We ran r2SCAN meta-GGA on Ca2AlVO6 (C2/m) and found that its mean atoms-in-molecules (AIM) charge on Ca is 1.61 e, its mean atoms-in-molecules (AIM) charge on Al is 2.60 e, its mean atoms-in-molecules (AIM) charge on V is 2.39 e and its mean atoms-in-molecules (AIM) charge on O is -1.37 e.
When MoOF3 (Cm) is calculated with r2SCAN+U+rVV10, the mean atoms-in-molecules (AIM) charge on Mo is 2.86 e, the mean atoms-in-molecules (AIM) charge on O is -0.92 e and the mean atoms-in-molecules (AIM) charge on F is -0.65 e.
When Au2 Ca3 Mg2 P4 (No. 164) is calculated with r2SCAN meta-GGA, the mean atoms-in-molecules (AIM) charge on Ca is 1.48 e, the mean atoms-in-molecules (AIM) charge on Mg is 1.61 e, the mean atoms-in-molecules (AIM) charge on Au is -0.67 e and the mean atoms-in-molecules (AIM) charge on P is -1.58 e.
When As2 Ca2 Cd1 (No. 36) is calculated with r2SCAN+rVV10, the mean atoms-in-molecules (AIM) charge on Ca is 1.43 e, the mean atoms-in-molecules (AIM) charge on Cd is 0.25 e and the mean atoms-in-molecules (AIM) charge on As is -1.55 e.
We ran r2SCAN meta-GGA on Co2 Ir1 Ti3 (No. 123) and found that its mean atoms-in-molecules (AIM) charge on Ti is 1.39 e, its mean atoms-in-molecules (AIM) charge on Co is -1.24 e and its mean atoms-in-molecules (AIM) charge on Ir is -1.69 e.
We ran r2SCAN meta-GGA on Al3 Ni1 Pt4 Y2 (No. 115) and found that its mean atoms-in-molecules (AIM) charge on Y is 1.82 e, its mean atoms-in-molecules (AIM) charge on Ni is -0.10 e, its mean atoms-in-molecules (AIM) charge on Pt is -2.30 e and its mean atoms-in-molecules (AIM) charge on Al is 1.89 e.
When Au1 Hf2 Pt2 (No. 127) is calculated with r2SCAN meta-GGA, the mean atoms-in-molecules (AIM) charge on Hf is 1.92 e, the mean atoms-in-molecules (AIM) charge on Pt is -1.57 e and the mean atoms-in-molecules (AIM) charge on Au is -0.71 e.
We ran r2SCAN meta-GGA on USc2NbC4 (P2/m) and found that its mean atoms-in-molecules (AIM) charge on U is 1.98 e, its mean atoms-in-molecules (AIM) charge on Sc is 1.75 e, its mean atoms-in-molecules (AIM) charge on Nb is 1.89 e and its mean atoms-in-molecules (AIM) charge on C is -1.84 e.
When YPd7 (Fm-3m) is calculated with r2SCAN meta-GGA, the mean atoms-in-molecules (AIM) charge on Y is 1.73 e and the mean atoms-in-molecules (AIM) charge on Pd is -0.25 e.
We ran r2SCAN+rVV10 on RbAuS3 (C2/c) and found that its mean atoms-in-molecules (AIM) charge on Rb is 0.85 e, its mean atoms-in-molecules (AIM) charge on Au is 0.05 e and its mean atoms-in-molecules (AIM) charge on S is -0.30 e.
We ran r2SCAN meta-GGA on Au1 La1 Pd1 Rh1 (No. 47) and found that its mean atoms-in-molecules (AIM) charge on La is 1.45 e, its mean atoms-in-molecules (AIM) charge on Rh is -0.49 e, its mean atoms-in-molecules (AIM) charge on Pd is -0.38 e and its mean atoms-in-molecules (AIM) charge on Au is -0.58 e.
When Fe1 Hf1 Mn1 (No. 74) is calculated with r2SCAN meta-GGA, the mean atoms-in-molecules (AIM) charge on Hf is 1.26 e, the mean atoms-in-molecules (AIM) charge on Mn is -0.47 e and the mean atoms-in-molecules (AIM) charge on Fe is -0.79 e.